Computed values

MgZnIr₄O₈ (F-43m) by PBEsol (remark: doubtful) -> electron band mass 0.46 m_e
HfVGa₄ (Pmmm) by LDA -> theoretical energy gap 0.00 eV
Zr₃Si₃N₈ (P-6) by HSE06 -> theoretical smallest direct gap 3.242 eV
ZrSi₂O₆ (C222) by rigid-ion Morse (force field) -> cell volume per atom 17.7 A^3/atom
cubic VN by PBE -> heat of formation -1.00 eV per atom; vs experimental value: formation enthalpy -217.1 kJ/mol (fcc)
SnGeSi₂O₈ (Pm), +1.5% biaxial strain parallel to (001), zero out-of-plane strain by r²SCAN+D3(BJ)-ATM -> hole effective mass (harmonic mean over directions) 1.399 m_e, E(ε) − E(0) 7.930 meV per atom, mean biaxial stress (tension positive) 8.998 GPa
PtIn₂ (Fm-3m) by LDA -> density of states within about 0.2 eV of the Fermi energy 0.403 states/eV per atom, Fermi-surface average of v_F 10.73 10⁵ m/s
ordered Ga₀.₅Al₀.₅N (P3m1), under biaxial strain of +0.5% in the (0001) plane by HSE06@PBE -> theoretical energy gap 4.06 eV